Computed values

Compound  Symmetry  Case  Theory  Remark  Result
Nb6PdGa intermetallic  #147  -  PBEsol  -  volume 16.8 Å³/atom
Ag9Cu3Sn4 intermetallic  #6  (010) plane strained biaxially by -1.5%  LDA  -  density of states within about 0.4 eV of the Fermi level 0.245 states/eV per atom
ZrFe2Sn intermetallic  #225  -  PBEsol  -  shear modulus (Hill average) 107.3 GPa; Young's modulus (Hill average) 271.0 GPa; elastic constant C11 333.1 GPa; elastic constant C12 119.1 GPa; elastic constant C44 107.5 GPa; Poisson's ratio (Hill average) 0.263
CaMnTeSO8  #156  keeping the CaMgTeSO8 lattice  HSE06  -  computed band gap 3.20 eV
TaIr2In intermetallic  #123  -  PBEsol+SOC  -  density of states within about 0.2 eV of the Fermi level 0.791 states/eV per atom
zirconium cobalt palladium phosphide Zr4CoPdP2  #6  -  PBEsol  -  volume 16.9 Å³/atom
Co6Ni2AgAl6 intermetallic  #69  -  PBEsol  -  density 6.871 g/cm³; mean distance to the nearest neighbour 2.445 Å; lattice constant a 3.925 Å; lattice constant b 11.79 Å; lattice constant c 15.47 Å; mean distance from the Ni site to its 14 nearest neighbours 2.714 Å
RuCo6Ag3 intermetallic  #156  +2.4% axial strain in the [1-100] direction  PBEsol  -  lattice constant a 2.671 Å; lattice constant c 21.07 Å; density 10.09 g/cm³; mean distance to the nearest neighbour 2.471 Å; shortest distance from Co to its first shell of neighbours 2.365 Å; longest distance from Co to its first shell of neighbours 2.742 Å
ordered Mg1.5Zn0.5Au  #65  -1% axial strain in the [010] direction  r2SCAN  -  longest distance from Au to its first shell of neighbours 3.455 Å; mean transverse strain 0.280 %
La3Fe2Sn7 intermetallic  #65  -  PBEsol  -  density of states within about 0.4 eV of the Fermi level 0.742 states/eV per atom; spin polarisation near the Fermi level -19.42 %; largest spin moment on one atom 1.107 μB
TaRuPd4 intermetallic  #216  -  LDA  doubtful: it includes the strain energy of another functional's geometry  formation energy 0.19 eV/atom
lead cadmium sulfide PbCd4S5  #139  -  r²SCAN+rVV10  doubtful: it includes the strain energy of another functional's geometry  formation energy -0.73 eV/atom